formula; symmetry; functional; result
PaCaK2Se4; P2/m; r²SCAN+rVV10; "electron mass (along b) 2.7 m_e; electron mass (at 19° from [101]) 9.5 m_e; electron mass (at 14° from [10−1]) 30 m_e"
VAs3O9; Cc; r²SCAN+U; "electron mass (along b) 34 m_e; electron mass (at 10° from the normal to the bc plane) 46 m_e"
KRbGeI4; I4mm; r²SCAN+rVV10; "electron mass (in the ab plane) 0.12 m_e; electron mass (along c) 13 m_e"
OsBrCl6; C2/c; r²SCAN+rVV10; electron mass (at 8° from [101]) 13 m_e
UIn3Cl7; Cm; r²SCAN+U; "electron mass (at 5° from a) 2.7 m_e; electron mass (at 5° from the normal to the ab plane) 15 m_e; electron mass (along b) 22 m_e"
Bi7O5F11; C2; r2SCAN; "electron mass (along b) 0.70 m_e; electron mass (at 18° from a) 0.89 m_e; electron mass (at 18° from the normal to the ab plane) 2.7 m_e"
TaUKO6; Imma; r2SCAN; electron mass (along b) 9.4 m_e
C8H14N2O2; P-1; r²SCAN+rVV10; "electron mass (at 16° from [110]) 5.9 m_e; electron mass (at 19° from the normal to the ab plane) 11 m_e; electron mass (at 11° from [1−10]) 24 m_e"
ReYNa2N4; I2_12_12_1; r2SCAN; "electron mass (along a) 0.57 m_e; electron mass (along c) 0.75 m_e; electron mass (along b) 2.3 m_e"
C5H7Cl3O; P21/c; r²SCAN+rVV10; "electron mass (along a) 1.9 m_e; electron mass (along b) 12 m_e; electron mass (normal to the ab plane) 12 m_e"
C13H14Br2Ti; C2/c; r²SCAN+rVV10; "electron mass (at 5° from [101]) 4.5 m_e; electron mass (along b) 22 m_e; electron mass (at 17° from [10−1]) 42 m_e"
ScBaBSe4; P2_1/m; r2SCAN; "electron mass (along b) 0.83 m_e; electron mass (along [10−1]) 1.5 m_e; electron mass (at 18° from [101]) 2.8 m_e"
C14H12N2O8; P-1; r²SCAN+rVV10; "electron mass (at 3° from a) 4.5 m_e; electron mass (at 5° from c) 9.5 m_e"
MgCs3H5; I4/mcm; r2SCAN; "electron mass (in the ab plane) 1.2 m_e; electron mass (along c) 0.61 m_e"
VFeLaSrO6; P1; r²SCAN+U; "electron mass (at 6° from a) 1.9 m_e; electron mass (at 7° from b) 2.4 m_e; electron mass (normal to the ab plane) 12 m_e"
Ta2Ba5O10; Cmc2_1; r2SCAN; "electron mass (along c) 0.84 m_e; electron mass (along a) 0.87 m_e; electron mass (along b) 1.1 m_e"